{"compound": "triclinic Al2 Cu4 In2 S6 Se1 Te1", "space_group": "P1, no. 1", "method": "PBEsol", "formation energy referenced to the P1 phases of Cu2InAlS3Se and Cu2InAlS3Te [meV atom⁻¹]": 2.861}
{"compound": "monoclinic Hf1 Se5 Te1 Ti1 Zr1", "space_group": "Cm, no. 8", "method": "rev-vdW-DF2", "calculated bandgap energy [eV]": 0.0}
{"compound": "orthorhombic Ca2 In1 Ni4 Sb3", "space_group": "C222, no. 21", "system": "Sr on the Ca site (SrCa), 1 out of 6", "method": "SevenNet-l3i5 (machine-learned potential)", "substitution energy [eV]": -0.1}
{"compound": "hexagonal C2 Hf4 In1 Zn1", "space_group": "P-6m2, no. 187", "system": "Ge on the In site (GeIn), 1 out of 4", "method": "rev-vdW-DF2", "remark": "doubtful: it includes the strain energy of another functional's geometry", "substitution energy [eV]": -0.3}
{"compound": "monoclinic Al2 In3 P5(010) surface", "space_group": "C2/m, no. 12", "system": "film 3.7 angstroms in thickness", "method": "HSE06", "remark": "doubtful: this k-mesh is coarse for a metal", "ionization energy [eV]": 5.1}
{"compound": "ScAu2Al", "space_group": "Fm-3m", "system": "neutral Al vacancy, 32-atom cell, from the pure elements", "method": "mBEEF", "remark": "doubtful: it includes the strain energy of another functional's geometry", "formation energy E_f [eV]": 2.0}
{"compound": "cubic Au1 Cr4 In1 S8", "space_group": "F-43m, no. 216", "system": "neutral native Cr interstitial (Cr_i), 28-atom host supercell, chemical potentials taken from the elemental phases", "method": "LAK", "remark": "doubtful: it includes the strain energy of another functional's geometry", "formation energy E_f [eV]": 2.6}
{"compound": "beta-tin nitride", "method": "MACE-MPA-0 (machine-learned potential)", "bulk elastic modulus [GPa]": 128, "measured": "Sn3N4 (γ, spinel, Fd-3m): bulk modulus = 149 GPa (equation of state)"}